Computed values

Within PBE, zinc-blende CdS in F4̄3m, No. 216 (ε_biax = -1.5% in the (111) plane) is found to have a reciprocal of the direction-averaged inverse hole effective mass of 0.293 m₀, a strain energy E_s of 3.535 meV/atom and a mean in-plane stress σ_∥ (positive = tensile) of -1.399 GPa. As measured, unstrained CdS (P63mc) has a hole mass of 0.8 m_e (300 K).
hexagonal CrPb in P6₃/mmc, No. 194 was studied in PBE (remark: not the ground state), where its density of states N(E) averaged over approximately E_F ± 0.2 eV equals 0.812 states/eV per atom, its spin polarisation of the electronic states near the Fermi level equals -12.72 % and its highest spin moment of any atom equals 3.357 Bohr magnetons.
Within PBE, orthorhombic ordered Cr₃P₀.₅As₁.₅ in Cmc2₁, No. 36 is found to have an a-axis lattice constant of 3.511 angstrom, a cell length b of 12.89 angstrom and a unit-cell edge length c of 12.43 angstrom.
fluorite-type PtGa₂ in Fm3̄m, No. 225 was studied in WC, where its enthalpy of formation equals -0.58 eV atom⁻¹.